[LAK on r2SCAN geometries] a-InGaZnO4, O atom (bonded to 1 In, 1 Ga and 1 Zn; 3.59 Å from the defect) at an O vacancy holding two H (charge +2; as one H on metal and a hydroxyl; the missing O was bonded to 3 In and 1 Ga; nearest metals In at 2.1 Å, In at 2.2 Å, Ga at 2.3 Å, In at 2.4 Å and Ga at 3.4 Å) (remark: such values missed their lab check; a learned potential made the glass): ¹⁷O quadrupole coupling constant (C_Q) = 4.35 MHz